Calculated properties

When the reaction [C2H3O2]* + RuCp2 → C5H5* + [C2H3O2]Ru(C5H5) (RuCp2 = bis(cyclopentadienyl)ruthenium) at a full inhibitor layer of acetic acid (bound by AcOH + OH* → C2H3O2* + H2O; 3.4 per nm²) on amorphous SiO2 with 4.1×10¹⁴ OH/cm² (in-plane cell area 1.45 nm², pressure of the gas 10 Pa) is calculated with transition-state theory on ωB97M-V//r2SCAN+rVV10 (remark: not checked against measurements; from a constrained structure, not a true saddle; one patch of a glass that a learned potential made; the separated products may be too high; the slab has a lower form; with estimated vibrations), the log10 of the net rate per site in s⁻¹, ignoring competing reactions (150 °C) is -41.1, the log10 of the net rate per site in s⁻¹, ignoring competing reactions (250 °C) is -33.4 and the log10 of the net rate per site in s⁻¹, ignoring competing reactions (350 °C) is -28.1.

We ran transition-state theory on r2SCAN+rVV10 on the reaction [C4H10O3Si]H* + HfCl4 → [C4H10O3Si]HfCl3* + HCl at a full inhibitor layer of butyltrihydroxysilane (bound by Si(nBu)(OH)3 + NH2* → SiC4H11O3* + NH3; 3.4 per nm²) on non-crystalline Si3N4 with 4.3 surface NH2 and 4.3 surface NH per square nanometer (in-plane cell area 1.16 nm², pressure of the gas 10 Pa) (remark: not checked against measurements; from a constrained structure, not a true saddle; its edge-sharing tetrahedra may be unusually reactive; one patch of a glass that a learned potential made; the slab has a lower form; the top may be a constrained point on the way into the layer; with estimated vibrations) and found that its log10 of the net rate per site in s⁻¹, ignoring competing reactions (150 °C) is 3.7, its log10 of the net rate per site in s⁻¹, ignoring competing reactions (250 °C) is 3.0 and its log10 of the net rate per site in s⁻¹, ignoring competing reactions (350 °C) is 2.4.

We ran transition-state theory on r2SCAN+rVV10 on the reaction Ti(NMe2)4 → Ti(NMe2)3* + NMe2* (Ti(NMe2)4 = tetrakis(dimethylamido)titanium) at a full inhibitor layer of acetylacetone (enol) (bound by Hacac → C5H7O2* + ½ H2; 2.5 per nm²) on clean Ru(0001) surface (in-plane cell area 1.57 nm², pressure of the gas 10 Pa) (remark: not checked against measurements; from a constrained structure, not a true saddle; the inhibitors move aside, over an unknown barrier; the product can fall back, so it assumes a further step that takes 1 s; with estimated vibrations) and found that its log10 of the net rate per site in s⁻¹, ignoring competing reactions (150 °C) is -26.6, its log10 of the net rate per site in s⁻¹, ignoring competing reactions (250 °C) is -25.3 and its log10 of the net rate per site in s⁻¹, ignoring competing reactions (350 °C) is -24.5.